Task: estimate the HSE12s result for Sr2CaInO (space group P4/mmm).
Answer: compression modulus 44 GPa

Task: estimate the SevenNet-0 (machine-learned potential) result for Mg<sub>2</sub>Sc<sub>6</sub>NO (space group Fm-3m).
Answer: compression modulus 98 GPa

Q: What does DFT-PBEsol give for Hf<sub>2</sub>TiGeC<sub>4</sub> (space group P3m1)?
A: The compression modulus is 159 GPa.

Q: What does DFT-PBEsol give for MgAl<sub>2</sub>GeO<sub>6</sub> (space group R3)?
A: The compression modulus is 211 GPa.

Task: estimate the rVV10 result for SrPb2O2I2 (space group C2/m).
Answer: compression modulus 28 GPa

Task: estimate the DFT-PBEsol result for Ti<sub>2</sub>VCu (space group P4<sub>2</sub>/mmc).
Answer: compression modulus 153 GPa

Task: estimate the PBEsol+SOC result for K<sub>2</sub>CuIrH<sub>6</sub> (space group P-3m1).
Answer: compression modulus 27 GPa

Q: What does DFT-PBEsol give for Ti<sub>3</sub>Zn<sub>2</sub>In (space group Cmmm)?
A: The compression modulus is 116 GPa.

Task: estimate the PET-OMAD-S (machine-learned potential) result for Nb<sub>2</sub>W<sub>2</sub>C<sub>3</sub> (space group R3m).
Answer: compression modulus 291 GPa

Q: What does SevenNet-0 (machine-learned potential) give for MgYScAl (space group F-43m)?
A: The compression modulus is 62 GPa.

Q: What does DFT-PBEsol give for Sn4Pb2SiC (space group I-4)?
A: The compression modulus is 52 GPa.

Q: What does DFT-PBEsol give for TlLaTe<sub>2</sub> (space group R3m)?
A: The compression modulus is 32 GPa.

Task: estimate the DFT-PBEsol result for Sn<sub>6</sub>STe<sub>5</sub> (space group P-3m1).
Answer: compression modulus 49 GPa

Task: estimate the DFT-PBEsol result for KLuO<sub>2</sub> (space group P6<sub>3</sub>/mmc).
Answer: compression modulus 93 GPa

Task: estimate the DFT (LDA) result for P<sub>2</sub>SSe<sub>2</sub> (space group C2/m) (remark: doubtful: it relaxed to a cell whose proportions differ from the given one's by over 8%).
Answer: compression modulus 44 GPa

Q: What does MACE-MPA-0 (machine-learned potential) give for NaLi<sub>4</sub>NBr<sub>2</sub> (space group R-3m)?
A: The compression modulus is 36 GPa.